First-principles data

According to r²SCAN, a Ga atom (bonded to 4 O; 3.41 Å from the defect) at interstitial H (charge +1; as a hydroxyl; nearest metals Ga at 2.4 Å, Zn at 2.5 Å, Ga at 2.7 Å, Ga at 3.4 Å and Zn at 3.5 Å) in low-density amorphous InGaZnO4 (5.24 g/cm³) (remark: such values missed their lab check; a learned potential made the glass) has a ⁷¹Ga quadrupolar coupling constant C_Q of 15.2 MHz and a quadrupole asymmetry parameter η of 0.76. At the LAK on r2SCAN geometries level, a Ga atom (bonded to 5 O at 1.81 to 2.30 Å) (the higher in coupling of 2 such) in non-crystalline Ga2O3 (melt-quench model no. 1, without defects) (remark: such values missed their lab check; a learned potential made the glass) shows a ⁷¹Ga quadrupolar coupling constant C_Q of 17.4 MHz. At the r²SCAN level, a Ga atom (bonded to 4 O; 3.72 Å from the defect) at an O vacancy (charge 0; the missing O was bonded to 1 In and 2 Ga; nearest metals Ga at 1.6 Å, In at 2.2 Å, Ga at 3.1 Å, Ga at 3.7 Å and In at 3.8 Å) in amorphous indium-gallium oxide (1:1 In:Ga) (remark: such values missed their lab check; a learned potential made the glass) shows a ⁷¹Ga quadrupolar coupling constant C_Q of -22.4 MHz and a quadrupole asymmetry parameter η of 0.57. According to r²SCAN, a Ga atom (neighbours O at 1.84, 1.85, 1.86 and 1.89 Å; nearest metal Ga at 2.97 Å; 2.32 Å from the defect) at interstitial H (charge +1; as a hydroxyl; nearest metals Ga at 2.3 Å, Zn at 2.6 Å, Ga at 2.9 Å, In at 3.1 Å and Ga at 3.2 Å) in amorphous oxide with a metal composition of In:Ga:Zn = 2:2:1 (remark: such values missed their lab check; a learned potential made the glass; includes a lasting rearrangement of the glass) has a ⁷¹Ga quadrupolar coupling constant C_Q of 14.7 MHz and a quadrupole asymmetry parameter η of 0.13.